DFT results

compound & theory & remark & formation energy when neutral (from hcp Co and fcc Pt) [eV] \\
\hline
Co on Pt's site in free-standing monolayer 1T-PtSe2 & rev-vdW-DF2 & its spin or shape changed in this method; not checked against measurements & 0.88 \\